DFT results

Crystal; Symmetry; Theory; Overall uniaxial spin fraction at the valence band maximum in HSE06 [%]; ΔE_valley (VBM, HSE06) [meV]
tetragonal Tl₂HgSnTe₄; I4̄2m, #121; HSE06 with spin-orbit coupling; 50; 0.000